Simulation summary

We ran r2SCAN+rVV10 on Tl2SrO2 (R-3m) and found that its exfoliation energy per unit area is 23.6 meV/Å², its energy of exfoliation is 53 meV per atom, its depth of the monolayer valence band maximum below the vacuum level is 5.40 eV and its monolayer electron affinity is 2.75 eV.
When RuOF₂ (#71) is calculated with r2SCAN+rVV10, the exfoliation energy per unit area is 22.6 meV/Å², the energy of exfoliation is 64 meV per atom, the depth of the monolayer valence band maximum below the vacuum level is 6.98 eV and the monolayer electron affinity is 6.12 eV.
When In2VCl2F2 (C2/m) is calculated with r2SCAN+U+rVV10, the exfoliation energy per unit area is 16.2 meV/Å², the energy of exfoliation is 51 meV per atom, the depth of the monolayer valence band maximum below the vacuum level is 4.84 eV and the monolayer electron affinity is 3.16 eV.
When C₈H₈Cu₃I₃N₆S (#2) is calculated with r2SCAN+rVV10, the exfoliation energy per unit area is 20.2 meV/Å², the energy of exfoliation is 26 meV per atom and the depth of the monolayer valence band maximum below the vacuum level is 4.09 eV.
We ran r2SCAN+rVV10 on AsPoBr (#156) and found that its exfoliation energy per unit area is 29.8 meV/Å², its energy of exfoliation is 140 meV per atom, its exfoliation energy E_exf with the layer frozen at its bulk geometry is 37.4 meV/Å² and its work function difference ΔΦ between the two faces of the monolayer is 1.76 eV.
We ran r2SCAN+rVV10 on SbSeS₅ (#1) and found that its exfoliation energy per unit area is 14.9 meV/Å², its energy of exfoliation is 66 meV per atom and its work function difference ΔΦ between the two faces of the monolayer is 0.45 eV.
When AcSI (R-3m) is calculated with r2SCAN+rVV10, the exfoliation energy per unit area is 10.4 meV/Å², the energy of exfoliation is 36 meV per atom and the depth of the monolayer valence band maximum below the vacuum level is 6.74 eV.
When tantalum diselenide (#6) is calculated with r2SCAN+rVV10, the exfoliation energy per unit area is 22.4 meV/Å², the energy of exfoliation is 77 meV per atom and the depth of the monolayer valence band maximum below the vacuum level is 5.68 eV.